r2SCAN+rVV10 gives TiCr2S6 (C2/m, No. 12) (-0.75% uniaxial strain parallel to [010]) a density of states within about 0.2 eV of the Fermi level of 0.390 states/eV per atom, a spin polarisation near the Fermi level of 53.43 %, a largest spin moment on one atom of 2.523 μB, an energy relative to the unstrained cell of 0.357 meV/atom and a uniaxial stress, positive in tension of -0.865 GPa.
PBEsol gives V5Ir (Cmmm, No. 65) ((100) plane strained biaxially by +3%) a density of states within about 0.2 eV of the Fermi level of 0.868 states/eV per atom, an energy relative to the unstrained cell of 21.50 meV/atom and a mean in-plane stress, positive in tension of 8.283 GPa.
BEEF-vdW gives Ba4PtAu (C2/m, No. 12) a density of states within about 0.2 eV of the Fermi level of 0.762 states/eV per atom.
r2SCAN+rVV10 predicts that La2Pt3Ag3 (Amm2, No. 38) has a density of states within about 0.2 eV of the Fermi level of 0.459 states/eV per atom.
rVV10 predicts that Zr2Ta3Cr (R-3m, No. 166) (+1.2% uniaxial strain parallel to [1-100]) has a density of states within about 0.2 eV of the Fermi level of 1.502 states/eV per atom.
r2SCAN gives Ta5Mn4Ni (P4/mmm, No. 123) (at 12 gigapascals) a density of states within about 0.2 eV of the Fermi level of 0.543 states/eV per atom.
r2SCAN predicts that Hf2Ti2N (Cmmm) has a density of states within about 0.2 eV of the Fermi level of 0.569 states/eV per atom, a shear modulus (Hill average) of 48.35 GPa, a Young's modulus (Hill average) of 131.2 GPa, a Poisson's ratio (Hill average) of 0.356, a longitudinal speed of sound in a polycrystal of 4.813 km/s and a transverse speed of sound in a polycrystal of 2.273 km/s.
PBEsol gives TiAlCr2N4 (Pmm2, No. 25) (at 4.5 gigapascals) a density of states within about 0.2 eV of the Fermi level of 0.436 states/eV per atom, a spin polarisation near the Fermi level of 38.45 % and a largest spin moment on one atom of 2.369 μB.